Ba3Ca in P4/mmm
functional: WC
remark: doubtful: the average over energy may be far from the value at the Fermi level itself, and can even change the other way
density of states within about 0.2 eV of the Fermi level: 1.142 states/eV per atom

SrAg<sub>2</sub>Se<sub>2</sub> in I4/mmm, tetragonal
functional: GGA-PBEsol
energy of formation: -0.8 eV/atom

LiYSe<sub>2</sub> in R3m, rhombohedral
functional: WC
hole mass (harmonic mean over directions): 0.472 m_e

ordered Ba<sub>0.5</sub>Sr<sub>0.5</sub>SeO<sub>4</sub> in R-3, rhombohedral
functional: r2SCAN meta-GGA
static permittivity: 9

InGa<sub>2</sub>P<sub>3</sub> in Cmc2<sub>1</sub>, orthorhombic, -2.4% biaxial strain in the (100) plane
functional: DSH
calculated smallest direct gap: 2.019 eV

ZnZr<sub>3</sub> in P6<sub>3</sub>/mmc, hexagonal
functional: r²SCAN+SOC
energy of formation: -0.1 eV/atom

ordered Mg<sub>0.5</sub>Zn<sub>0.5</sub>O in Pmmn, orthorhombic, +3% biaxial strain in the (100) plane
functional: r2SCAN meta-GGA
energy relative to the unstrained cell: 18.44 meV/atom
mean in-plane stress, positive in tension: 10.18 GPa

MgPb2I6 in C2/m, +3% uniaxial strain along [010], other dimensions held
functional: HSE06+D3(BJ)
lowest optical phonon at the zone centre (negative if imaginary): 12.01 cm⁻¹

Y<sub>2</sub>CuIn in P4/mmm, tetragonal
functional: BEEF-vdW
density of states within about 0.2 eV of the Fermi level: 0.899 states/eV per atom

Cu3Au-type Pt<sub>3</sub>Cd, on the lattice of Pt3In
functional: HSE06 hybrid DFT
remark: without LO-TO splitting
top optical phonon: 188 cm-1

HfSn<sub>2</sub>PtS<sub>8</sub> in C2/m, monoclinic, +3% biaxial strain in the (100) plane
functional: HSE06 hybrid DFT
longest distance from Sn to its first shell of neighbours: 2.619 Å
strain normal to the (100) plane: -2.592 %

Sc2GeTe in P63/mmc
functional: HSE06 hybrid DFT
remark: without LO-TO splitting
top optical phonon: 276 cm-1